[SevenNet-l3i5 (machine-learned potential)] tetragonal MnPdPtFe in I-4m2 (remark: not the ground state): bulk modulus = 201 GPa
[PET-OMat-S (machine-learned potential)] orthorhombic CdAlNi4Ca4 in Pmmm: bulk modulus = 54 GPa
[GGA-PBEsol] tetragonal Au4Ge in I4/m: bulk modulus = 148 GPa
[HSE] rhombohedral InTiCl6 in R-3: bulk modulus = 21 GPa
[GGA-PBEsol] rhombohedral Cd2Na2PSb in R3m: bulk modulus = 42 GPa
[MACE-MPA-0 (machine-learned potential)] HfBi2Sb in Cmc21: bulk modulus = 72 GPa
[r²SCAN] cubic WMg6O8 in Fm-3m: bulk modulus = 146 GPa
[MACE-MPA-0 (machine-learned potential)] monoclinic InAuNi4 in C2/m: bulk modulus = 137 GPa